With r²SCAN, we obtain for orthorhombic W3ZrLuC5 (Pmn21) a net magnetic moment μ of 0.00 μB/atom.